{"compound": "AuCrO₄", "space_group": "P2₁/m, #11", "method": "r2SCAN+U", "net magnetization [μB per atom]": 0.00}
{"compound": "FrVBr₃", "space_group": "P6₃/mmc, #194", "method": "HSE06", "largest absolute integrated magnetization in any V atomic sphere [μB]": 2.55}
{"compound": "Sr₂NpO₅", "space_group": "C2/c, #15", "method": "r2SCAN", "electron effective mass along [001] [m_0]": 1.9}
{"compound": "ErSCl", "space_group": "Pmmn, #59", "method": "r2SCAN+rVV10", "Er–Cl nearest-neighbor distance [Å]": 2.63, "Er–S nearest-neighbor distance [Å]": 2.68}
{"compound": "NaInAs", "space_group": "C2/m, #12", "method": "r2SCAN+rVV10", "electron density-of-states effective mass [m_0]": 0.34, "conduction-band effective DOS at 300 K [per cm³]": 4.9e+18, "energy separation between the two lowest conduction bands [eV]": 0.48, "hole effective mass mp* [m_0]": 0.50, "mdh* [m_0]": 1.3, "VB effective density of states at 300 K [per cm³]": 3.6e+19}
{"compound": "Ho5Ga3", "space_group": "P4/ncc", "method": "r2SCAN", "average volume per atom [Å3/atom]": 25.0}
{"compound": "Na3LiWO5", "space_group": "P-1", "method": "r2SCAN shifted to the HSE06 gap", "refractive index extrapolated to infinite wavelength": 1.87, "high-frequency dielectric constant": 3.49, "real refractive index (589 nm)": 1.91, "long-wavelength birefringence": 0.084, "birefringence (λ = 589 nm)": 0.098, "reciprocal dispersive power": 28}
{"compound": "Ti₃NbZn", "space_group": "C2/m, #12", "method": "r2SCAN", "second-order elastic constant C44 [GPa]": 48.3, "second-order elastic constant C55 [GPa]": 42.8, "second-order elastic constant C66 [GPa]": 21.0, "second-order elastic constant C15 [GPa]": -7.5, "second-order elastic constant C25 [GPa]": 6.7, "second-order elastic constant C35 [GPa]": -3.5}
{"compound": "Cs₂RbScF₆", "space_group": "I4/m, #87", "method": "r2SCAN", "theoretical band-gap energy [eV]": 7.60}
{"compound": "Li2BaSnTe4", "space_group": "I-42m", "method": "r2SCAN+rVV10", "Li-site Vzz [×10²¹ V/m²]": 0.155, "ηQ(Li)": 0.00, "Li quadrupolar coupling magnitude [MHz]": 0.150, "highest-frequency Li NQR line [MHz]": 0.075, "Ba-site Vzz [×10²¹ V/m²]": -0.85, "ηQ(Ba)": 0.00}
{"compound": "Tl2AgBr2Cl2", "space_group": "Pmm2", "method": "r2SCAN+rVV10", "electron effective mass [m_0]": 2.90}
{"compound": "C₁₂H₁₆N₂O₆S₂", "space_group": "P2₁/c, #14", "method": "r2SCAN+rVV10", "electron density-of-states effective mass [m_0]": 3.4, "conduction-band effective DOS at 300 K [per cm³]": 1.6e+20, "energy separation between the two lowest conduction bands [eV]": 0.16, "hole effective mass mp* [m_0]": 7.9, "mdh* [m_0]": 5.9, "VB effective density of states at 300 K [per cm³]": 3.6e+20}